Calculated properties

Q: What does HSEsol give for the (11-20) surface of FrNbF6 (space group R-3) (8.1 Å film)?
A: The valence band maximum below the vacuum level is 11.16 eV.

Q: What does MVS give for a 2D sheet of MoSSe (remark: doubtful)?
A: The valence band maximum below the vacuum level is 6.30 eV.

Q: What does PBEsol give for a (11-20) slab of FrZnBi (approximately 9 Å thick, with As on the outermost Bi sites)?
A: The valence band maximum below the vacuum level is 3.30 eV.

Q: What does GAM give for LiBaGaP2(110) (space group C2/m, No. 12) (7.6 Å thick film)?
A: The valence band maximum below the vacuum level is 4.03 eV.

Q: What does HSE12 give for BaZnOS(11-20) (space group P3m1, No. 156) (8.0 Å thick film)?
A: The valence band maximum below the vacuum level is 5.32 eV.

Q: What does LDA give for a 2D sheet of ZrWMoS6 (space group Cm, No. 8) (2L)?
A: The valence band maximum below the vacuum level is 6.32 eV.

Q: What does PBEsol give for BaOsF6(11-20) (space group R-3, No. 148) (3.7 Å thick film)?
A: The valence band maximum below the vacuum level is 4.89 eV.

Q: What does r2SCAN+D3(BJ) give for the (010) surface of Ba2CaUO6 (space group P21/c) (9.1 Å film)?
A: The valence band maximum below the vacuum level is 4.90 eV.

Task: estimate the PBEsol+D3(BJ) result for In2Ga3P2Sb3(010) (space group Cm, No. 8) (6.4 Å thick film).
Answer: valence band maximum below the vacuum level 4.89 eV

Task: estimate the HISS result for a 2D sheet of MoTlOI4 (space group C2, No. 5) (3L) (remark: not the ground state).
Answer: valence band maximum below the vacuum level 6.40 eV

Q: What does SG4 give for the (110) surface of Bi2Si2O7 (space group C2/m) (5.6 Å film)?
A: The valence band maximum below the vacuum level is 6.08 eV.

Task: estimate the PBEsol result for KGeNO(100) (space group Pca2_1, No. 29) (11.5 Å thick film).
Answer: valence band maximum below the vacuum level 4.81 eV